DFT results

| formula | space group | theory | result |
|---|---|---|---|
| Ag₃HgVO₄ | P1, #1 | r²SCAN+U | electrons per atom (filled shells, O 2p) 4.9; band centre from the valence band top (filled shells, O 2p) -3.47 eV |
| Rb₂UCl₅ | Pnma, #62 | r²SCAN+U | electrons per atom (filled shells, Rb 4p) 6.0; band centre from the valence band top (filled shells, Rb 4p) -11.16 eV; electrons per atom (filled shells, U 6d) 1.6; electrons per atom (filled shells, U 5f) 3.2; band centre from the valence band top (filled shells, U 5f) -0.13 eV; electrons per atom (filled shells, Cl 3p) 5.5 |
| Cs₂KMn₃F₁₂ | C2/c, #15 | r²SCAN+U | electrons per atom (filled shells, Cs 5p) 6.0; band centre from the valence band top (filled shells, Cs 5p) -6.31 eV; electrons per atom (filled shells, K 3p) 6.0; band centre from the valence band top (filled shells, K 3p) -11.16 eV; electrons per atom (filled shells, Mn 3d) 4.8; band centre from the valence band top (filled shells, Mn 3d) -3.66 eV |
| Sr₃FeGe₂O₉ | P3̄m1, #164 | r²SCAN+U | electrons per atom (filled shells, O 2p) 5.1; band centre from the Fermi level (filled shells, O 2p) -2.36 eV |